Crystal, Space group, Functional, Theoretical direct band gap [eV]
IrPS, #31, DFT-HSE06, 2.44